First-principles data

Within PBEsol ΔSCF on r²SCAN+rVV10 geometries, an O atom (bonded to C and Si) of intact adsorbed Si(OEt)4 on bare W(110) (coverage 0.88 per nm²) (remark: not checked against measurements; partly dissociated, with a bond stretched by over 18%; at best metastable, as a reacted form is lower; the hole is probably overscreened in this small cell) is found to have a core-level O 1s binding-energy shift (relative to O bonded to C and Si in gaseous Si(OEt)4, after adding the adsorbate-free surface's work function) of -0.40 eV. An O atom (bonded to Mo, and to In of the surface) of intact adsorbed MoO2Cl2 on bare bixbyite In2O3(111) (coverage 0.56 per nm²) was studied in HSE06 ΔSCF on r²SCAN+rVV10 geometries (remark: not checked against measurements; at best metastable, as a reacted form is lower; less sure, as electrons probably drifted into a level that the hole pulls down), where its O 1s core-level shift (CLS) from the line of O bound to Mo in gas-phase MoO2Cl2 equals -1.91 eV. Within r²SCAN ΔSCF, an O atom (neighbours Ga at 1.89 Å (which has 4 O), Ga at 2.15 Å (5 O), In at 2.22 Å (5 O), In at 2.38 Å (4 O); 2.68 Å from the defect) at interstitial H (charge -1; as H on metal; nearest metals Ga at 1.7 Å, In at 1.8 Å, Ga at 2.7 Å, In at 3.1 Å and Ga at 3.3 Å) in amorphous In-Ga mixed oxide with a molar In-to-Ga ratio of 1:1 (remark: not checked against measurements; a learned potential made the glass; usually not the lowest form at this charge; includes a lasting rearrangement of the glass; without the cell's charged background, about 0.2 eV higher per unit of positive charge) is found to have an O 1s core-level binding energy shift relative to the O average in the defect-free film of 0.51 eV. An O atom (bonded to 2 Si at 1.60 to 1.75 Å with an angle of 160°; 3.3 Å from the defect's centre; 0.1 Å into the Si from the Si/SiO2 interface at the channel's upper face) at interstitial H (charge -1; 0.9 Å into the Si from the Si/SiO2 interface at the channel's upper face) in a stack of Si(001)/SiO2/HfO2 stack was studied in HSE06 ΔSCF (remark: atoms' shifts narrowly missed their lab check; one small model of the interface; includes this model's interface dipole), where its O 1s XPS peak shift on the binding-energy scale, measured from the mean position inside the defect-free amorphous SiO2 covering the top of the channel equals -2.44 eV. An O atom (bonded to C and Si, and to Hf of the surface) of intact adsorbed Si(OEt)4 on bare monoclinic-phase HfO2 (001) substrate (coverage 0.95 per nm²) was studied in r²SCAN ΔSCF on r²SCAN+rVV10 geometries (remark: not checked against measurements; the surface is metastable, as it has a lower form; partly dissociated, with a bond stretched by over 18%; at best metastable, as a reacted form is lower), where its shift in oxygen 1s binding energy from that of oxygen bonded to carbon and silicon in tetraethoxysilane vapour equals 0.44 eV, its initial-state part of the O 1s shift (relative to O bonded to C and Si in gaseous Si(OEt)4) equals 2.02 eV and its final-state (screening) part of the O 1s shift (relative to O bonded to C and Si in gaseous Si(OEt)4) equals -1.58 eV. Within PBEsol ΔSCF on HSE06 geometries, an O atom (bonded to 3 Al at 1.75 to 1.84 Å; 3.0 Å from the defect's centre; 2.8 Å into the amorphous Al2O3 from the interface) at an O vacancy with 2 N in place of 2 O beside it (charge +6; 0.1 Å into the amorphous Al2O3 from the interface) in a stack of amorphous Al2O3 on an amorphous InGaZnO4 substrate (remark: atoms' shifts narrowly missed their lab check; one small model of the interface; includes a wider rearrangement of the stack; an unsure alignment; atoms move off their sites) is found to have a ΔBE (O 1s, same atom, with defect minus without) of 2.12 eV, an initial-state contribution to the O 1s core-level shift relative to the same atom without the defect of 2.11 eV and a final-state component of the O 1s CLS vs. the same atom in the defect-free cell of 0.01 eV. Within PBEsol ΔSCF on r²SCAN geometries, P on Si's site in ZrSiO4 [I41/amd] (charge -1, atom: O with 1 P at 1.56 Å and 2 Zr at 2.22 to 2.26 Å, 1.6 Å from the defect) (remark: such values missed their lab check) is found to have an O 1s core-level shift (CLS) referenced to the ideal bulk crystal of 0.24 eV. Within HSE06 ΔSCF on r²SCAN geometries, an O atom (of a hydroxyl; neighbours Ga at 1.84 Å (which has 4 O), In at 2.15 Å (6 O); H at 0.987 Å; 0.99 Å from the defect) at interstitial H (charge +1; as a hydroxyl; nearest metals Ga at 2.2 Å, Ga at 2.5 Å, In at 2.6 Å, Ga at 2.8 Å and Ga at 3.0 Å) in amorphous In-Ga oxide (In:Ga = 1:5) (remark: a learned potential made the glass; without the cell's charged background, about 0.2 eV higher per unit of positive charge) is found to have an O 1s core-level binding energy shift relative to the O average in the defect-free film of 1.42 eV. Within HSE06 ΔSCF on r²SCAN+rVV10 geometries, an O atom (in C2H5O; bonded to C, and to Sn of the surface; accepting 2 H bonds from O) of the adsorbed product of the step OH* + EtOH → OEt* + H2O on hydroxylated rutile SnO2(110) (OH_t 4.7 nm⁻², OH_br 4.7 nm⁻²) (coverage 0.78 per nm²) (remark: not checked against measurements; the product may have lower forms) is found to have an O 1s chemical shift relative to O bonded to H and C in ethanol vapour of -2.57 eV. An O atom (bonded to 2 Si at 1.62 to 1.66 Å with an angle of 136°; 5.9 Å from the defect's centre; 0.2 Å into the amorphous SiO2 from the interface) at interstitial H (charge -1; 0.3 Å into the Si from the interface) in a stack of SiO2/Si(110) interface was studied in HSE06 ΔSCF (remark: atoms' shifts narrowly missed their lab check; one small model of the interface), where its ΔBE (O 1s, same atom, with defect minus without) equals -0.23 eV. An O atom (neighbours Ga at 1.76 Å (which has 4 O), Ga at 1.78 Å (4 O)) in amorphous Ga2O3 (defect-free, quenched sample 5) was studied in LAK ΔSCF on r²SCAN geometries (remark: not checked against measurements; a learned potential made the glass), where its O 1s core-level binding energy shift relative to the O average in the defect-free film equals -1.03 eV. An O atom (bonded to H and C, and to Ti of the surface; donating an H bond to O) of intact adsorbed acetylacetone (enol) on pristine anatase TiO2(101) (coverage 0.86 per nm²) was studied in PBEsol ΔSCF on r²SCAN+rVV10 geometries (remark: not checked against measurements), where its O 1s XPS binding-energy shift w.r.t. O bonded to H and C in gas-phase 2,4-pentanedione (Hacac) equals 0.48 eV. Within HSE06 ΔSCF on r²SCAN geometries, a pair made of oxygen substituting for carbon and sulfur substituting for carbon (O_C–S_C) in 4H-SiC [P63mc] (4H polytype, charge +2, on the C site with 4 Si at 1.89 Å, atom: O with 3 Si at 1.76 to 1.95 Å, part of the defect) (remark: such values missed their lab check) is found to have an O 1s BE shift referenced to the oxygen-on-carbon defect with charge +2 of -1.09 eV. An O atom (neighbours Zn at 1.84 Å (which has 3 O), Zn at 1.94 Å (4 O), Zn at 1.96 Å (4 O), Zn at 2.24 Å (4 O); 3.4 Å from the defect) at an O vacancy holding one H (charge +1; as H on metal; the missing O was bonded to 4 Zn; nearest metals Zn at 1.9 Å, Zn at 2.0 Å, Zn at 2.1 Å, Zn at 2.7 Å and Zn at 3.4 Å) in amorphous In-Zn mixed oxide with a molar In-to-Zn ratio of 1:3 was studied in r²SCAN ΔSCF (remark: not checked against measurements; a learned potential made the glass; without the cell's charged background, about 0.2 eV higher per unit of positive charge), where its O 1s core-level binding energy shift relative to the O average in the defect-free film equals 0.40 eV. Within r²SCAN ΔSCF, an O atom (neighbours Zn at 1.88 Å (which has 4 O), Ga at 1.88 Å (4 O), Zn at 2.07 Å (3 O), Zn at 2.25 Å (4 O); 2.67 Å from the defect) at interstitial H (charge -1; as H on metal; nearest metals Zn at 1.6 Å, Zn at 1.8 Å, Ga at 2.9 Å, Zn at 3.2 Å and Zn at 3.3 Å) in amorphous Ga-Zn mixed oxide with a molar Ga-to-Zn ratio of 1:1 (remark: not checked against measurements; a learned potential made the glass; usually not the lowest form at this charge; without the cell's charged background, about 0.2 eV higher per unit of positive charge) is found to have an O 1s core-level binding energy shift relative to the O average in the defect-free film of -0.42 eV. A pair made of titanium substituting for zirconium and the oxygen self-interstitial (Ti_Zr–O_i) in monoclinic ZrO2 [P21/c] (charge -2, atom: O with 3 Zr at 2.07 to 2.20 Å and 5 O at 2.38 to 2.63 Å, part of the defect) was studied in PBEsol ΔSCF on r²SCAN geometries (remark: such values missed their lab check), where its ΔEB(O 1s) relative to the perfect-crystal O site average equals -1.23 eV. Within LAK ΔSCF on r²SCAN geometries, an O atom (of a hydroxyl; neighbours Zn at 2.12 Å (which has 4 O), In at 2.17 Å (6 O), In at 2.30 Å (6 O); H at 0.979 Å; 0.98 Å from the defect) at interstitial H (charge -1; as a hydroxyl; nearest metals Zn at 2.5 Å, In at 2.5 Å, Zn at 2.5 Å, In at 2.9 Å and Zn at 3.1 Å) in amorphous In-Zn oxide (In:Zn = 2:1) (remark: a learned potential made the glass; it may ionize in a larger cell; metals trap two of the electrons, and in HSE06 such forms are almost never as stable as charge +1; without the cell's charged background, about 0.2 eV higher per unit of positive charge) is found to have an O 1s core-level binding energy shift relative to the O average in the defect-free film of 1.47 eV. Within LAK ΔSCF on r²SCAN geometries, an O atom (of a hydroxyl; neighbours In at 2.09 Å (which has 5 O), In at 2.18 Å (5 O); H at 0.968 Å; 0.97 Å from the defect) at interstitial H (charge +1; as a hydroxyl; nearest metals In at 2.5 Å, In at 2.6 Å, Ga at 2.9 Å, In at 3.2 Å and In at 3.5 Å) in amorphous InGaZnO4 of low density (5.53 g/cm³) (remark: a learned potential made the glass; without the cell's charged background, about 0.2 eV higher per unit of positive charge) is found to have an O 1s core-level binding energy shift relative to the O average in the defect-free film of 1.85 eV. An O atom (bonded to C and Hf; one of 2 alike) of intact adsorbed Hf(OtBu)4 on Ru(0001) slab with an ordered (2×2) overlayer of O adatoms in threefold hcp positions (¼ monolayer) (coverage 0.57 per nm²) was studied in RPBE ΔSCF on r²SCAN+rVV10 geometries (remark: not checked against measurements; a bond of the surface opens), where its core-level O 1s binding-energy shift (relative to O bonded to C and Hf in gaseous Hf(OtBu)4, after adding the adsorbate-free surface's work function) equals -0.59 eV. Within PBEsol ΔSCF on r²SCAN+rVV10 geometries, an O atom (bonded to H and C, and to Al of the surface; donating an H bond to O) of intact adsorbed EtOH on hydroxylated α-Al2O3(0001) (5.1 terminal OH/nm², 5.1 bridging OH/nm²) (coverage 0.73 per nm²) (remark: not checked against measurements; a bond of the surface opens) is found to have an O 1s chemical shift relative to O bonded to H and C in ethanol vapour of 1.01 eV. A surface O atom (bonded to H and 3 La, and to Zr of the adsorbate; donating an H bond to N; 0.1 Å below the adsorbate-free surface's top heavy atom) beside the adsorbed product of the step O-H* + Zr(NMe2)4 → O-Zr(NMe2)3* + HNMe2 on hydroxylated hexagonal La2O3(0001) with a surface OH concentration of 10.0 × 10¹⁴ cm⁻² (coverage 0.83 per nm²) was studied in PBEsol ΔSCF on r²SCAN+rVV10 geometries (remark: its lab check passed, but had no case like this; one of several forms of this termination; the surface is metastable, as it has a lower form; the substrate's O line converged slowly; the product may have lower forms; a little less sure, as it converged slowly), where its O 1s CLS relative to the substrate component equals 1.79 eV. Within r²SCAN ΔSCF, an O atom (neighbours Zn at 1.96 Å (which has 4 O), In at 2.03 Å (4 O), In at 2.07 Å (5 O)) in amorphous 1:1:2 indium-gallium-zinc oxide (defect-free, quenched sample 8) (remark: not checked against measurements; a learned potential made the glass) is found to have an O 1s core-level binding energy shift relative to the O average in the defect-free film of -0.31 eV. An O atom (neighbours Ga at 1.82 Å (which has 4 O), In at 2.11 Å (5 O), In at 2.12 Å (6 O); 2.75 Å from the defect) at an O vacancy (charge +2; the missing O was bonded to 1 In and 2 Ga; nearest metals In at 2.2 Å, Ga at 2.4 Å, Ga at 3.2 Å, In at 3.7 Å and Ga at 3.8 Å) in amorphous 3:2:1 indium-gallium-zinc oxide was studied in r²SCAN ΔSCF (remark: not checked against measurements; a learned potential made the glass; without the cell's charged background, about 0.2 eV higher per unit of positive charge), where its O 1s core-level binding energy shift relative to the O average in the defect-free film equals 0.00 eV. An O atom (of a hydroxyl; neighbours Ga at 2.04 Å (which has 5 O), Zn at 2.08 Å (4 O); H at 0.979 Å; 0.98 Å from the defect) at interstitial H (charge +1; as a hydroxyl; nearest metals Ga at 2.4 Å, Zn at 2.5 Å, Zn at 2.6 Å, Zn at 2.8 Å and Ga at 2.9 Å) in amorphous Ga-Zn mixed oxide with a molar Ga-to-Zn ratio of 1:2 was studied in HSE06 ΔSCF on r²SCAN geometries (remark: a learned potential made the glass; includes a lasting rearrangement of the glass; without the cell's charged background, about 0.2 eV higher per unit of positive charge), where its O 1s core-level binding energy shift relative to the O average in the defect-free film equals 1.03 eV.